Simulation summary

Calculations on CHCHO adsorbed on Ni(111) with rev-vdW-DF2 yield a nearest-neighbour C_ads–Ni_surf distance of 1.97 Å, a nearest-neighbour O_ads–Ni_surf distance of 1.92 Å, a maximum C–H bond distance in the adsorbate of 1.12 Å, an intra-adsorbate C–C bond length of 1.42 Å and an adsorbate C–O bond length of 1.28 Å. With rev-vdW-DF2, we obtain for adsorbed CH3CH2CH2C on Al/Ni-terminated NiAl(110) a nearest-neighbour C_ads–Ni_surf distance of 1.95 Å, a nearest-neighbour C_ads–Al_surf distance of 2.14 Å and a longest C-C bond length in the adsorbate of 1.54 Å.